DFT results

Formula & Space group & Theory & La 5d electron count per atom (filled states) & Band center ε_5d − E$_F$ of occupied La states [eV] & La 4f electron count per atom (filled states) & Band center ε_4f − E$_F$ of occupied La states [eV] & Cu 3d electron count per atom (filled states) & Band center ε_3d − E$_F$ of occupied Cu states [eV] \\
\hline
Cu$_6$La & P2$_1$/c & r2SCAN & 2.7 & -2.77 & 0.2 & -2.31 & 9.7 & -3.01 \\